Computed values

[r2SCAN+rVV10 shifted to the HSE06 gap] Ca2 Cl9 Cs3 In1 [P-3m1]: long-wavelength refractive index = 1.77, high-frequency dielectric constant = 3.12, n(589 nm) = 1.77, birefringence in the long-wavelength limit = 0.040, Δn at 589 nm = 0.023, energy at which direct absorption first reaches 1 per micrometre = 1.21 eV
[r2SCAN shifted to the HSE06 gap] Ba1 F2 O7 Si2 Y2 [P-1]: 589 nm refractive index along an indicatrix axis inclined at 37° to b = 1.71, refractive index at 32° from [001] at a wavelength of 589 nm = 1.72, 589 nm refractive index along an indicatrix axis inclined at 22° to a = 1.73
[r2SCAN+U] CuWO4 (copper tungstate) [P-1]: average Bader charge of Cu = 1.31 e, average Bader charge of W = 3.16 e, average Bader charge of O = -1.12 e
[r2SCAN+U] Be2 Cs1 F8 V1 [R-3]: n-type DOS effective mass = 21 m0, NC (300 K) = 2.4e+21 cm⁻³, gap to the next-higher conduction band in the same spin channel = 2.24 eV, energy of the opposite-spin conduction band minimum above the CBM = 1.29 eV, hole effective mass = 35 m0, DOS effective mass m*_DOS (holes) = 19 m0